{"formula": "(110)-oriented Ag₃InP₂O₈ surface", "sg": "C2/m", "case": "terminated by AgO (out of AgPO) over P (out of AgPO) and 2 O", "xc": "r²SCAN", "outer atoms move out from slab middle (Ag) [Å]": -0.27, "outer atoms move out from slab middle (O) [Å]": -0.14}
{"formula": "(001)-oriented PdAs₂F₁₂ surface", "sg": "P1̄", "case": "terminated by F over F, F and As", "xc": "r2SCAN+rVV10", "outer atoms move out from slab middle (F) [Å]": 0.01}
{"formula": "(101)-oriented BiAu₂Er₅ surface", "sg": "I4/mcm", "case": "terminated by a half-occupied layer of Er over Er and Au", "xc": "r²SCAN", "outer atoms move out from slab middle (Er) [Å]": -0.20}
{"formula": "(0001)-oriented O3-nickel dioxide surface", "case": "terminated by O over Ni", "xc": "r2SCAN+U+rVV10", "outer atoms move out from slab middle (O) [Å]": 0.00}
{"formula": "SrYAgTe3", "sg": "Cmcm", "case": "(011) surface, ending in Ag over Te", "xc": "r2SCAN+rVV10", "outer atoms move out from slab middle (Ag) [Å]": -0.29}
{"formula": "(001)-oriented CdNaSb surface", "sg": "Pnma", "case": "terminated by Na over Sb", "xc": "r2SCAN+rVV10", "outer atoms move out from slab middle (Na) [Å]": -0.06}
{"formula": "(110)-oriented Sn₂PdRuNb₂ surface", "sg": "I4̄2d", "case": "terminated by Sn2PdRuNb2 over Sn2PdRuNb2", "xc": "r²SCAN", "outer atoms move out from slab middle (Nb) [Å]": -0.16, "outer atoms move out from slab middle (Sn) [Å]": 0.22, "outer atoms move out from slab middle (Pd) [Å]": -0.08, "outer atoms move out from slab middle (Ru) [Å]": -0.14}
{"formula": "Gd2Mo2O7", "sg": "I41/a", "case": "(100) surface, ending in half a plane of O over half a plane of GdMo, half a plane of O and GdMoO3", "xc": "r2SCAN+U", "outer atoms move out from slab middle (O) [Å]": -0.16}
{"formula": "Cs4PbO3", "sg": "P21", "case": "(100) surface, ending in Cs over Cs and O", "xc": "r2SCAN+rVV10", "outer atoms move out from slab middle (Cs) [Å]": -0.14}
{"formula": "(100)-oriented C₂₄H₃₂CuN₄O₆ surface", "sg": "P1̄", "case": "terminated by H (out of CH₃) over H (out of CH₂), CH (out of CH₂), H, CO, CH₂ (out of CH₃) and H", "xc": "r2SCAN+rVV10", "outer atoms move out from slab middle (H) [Å]": 0.00}
{"formula": "(111)-oriented OsCaBa₂O₆ surface", "sg": "Fm3̄m", "case": "terminated by a half-occupied layer of Ca over Ba", "xc": "r²SCAN", "outer atoms move out from slab middle (Ca) [Å]": -0.16}
{"formula": "copper(I) phosphate (Cu₃PO₄)", "sg": "P3̄m1", "case": "(101̄2) surface, terminated by 2 Cu (out of Cu₂O₂) over O, 2 O (out of Cu₂O₂) and Cu", "xc": "r²SCAN", "outer atoms move out from slab middle (Cu) [Å]": -0.53}